Calculated properties

Within r²SCAN, P on Si's site with added H near the interface of HfO2 on Si(001) (3.1 Å into the Si from interface 1, the upper (001) face of Si against HfO2) (remark: one site in one model; one charge is only metastable; its depth differs with its charge; the same calculation in HSE06 missed its lab check) is found to have an energy of the +2/+1 charge transition level above the valence-band maximum of silicon of 1.96 eV, an energy of the +2/0 charge transition level above the valence-band maximum of silicon of 0.95 eV, an energy of the +1/0 charge transition level above the valence-band maximum of silicon of -0.06 eV and an energy of the 0/-2 charge transition level above the valence-band maximum of silicon of 1.41 eV.

Within r²SCAN, an O vacancy near the interface of HfO2/SiO2 on Si(001) (1.7 Å into amorphous SiO2 from interface 3 (second SiO2/HfO2 interface), site bonded to 2 Si) (remark: one site in one model; one charge is only metastable; the same calculation in HSE06 missed its lab check) is found to have an energy of the +1/0 charge transition level above the valence-band maximum of silicon of -1.24 eV.

Within HISS, the P_Si substitution at a Si dangling-bond site with two N and one O neighbours, near the Si2N2O/Si(001) interface (z = 3.4 Å into amorphous Si2N2O, with z = 0 at interface 2) (remark: one site in one model; one charge is only metastable; the same calculation in HSE06 missed its lab check) is found to have an energy of the +1/0 charge transition level above the valence-band maximum of silicon of -0.34 eV and an energy of the 0/-1 charge transition level above the valence-band maximum of silicon of 2.79 eV.

P on Si's site near the interface of SiO2 on Si(001) (model 3) (1.5 Å from interface 2 in a-SiO2, coordinated by 4 O) was studied in HISS (remark: one site in one model; one charge is only metastable; includes a wider rearrangement of the stack; not converged with the cell's size; the same calculation in HSE06 missed its lab check), where its energy of the +1/-1 charge transition level above the valence-band maximum of silicon equals 1.81 eV and its energy of the 0/-1 charge transition level above the valence-band maximum of silicon equals 1.80 eV.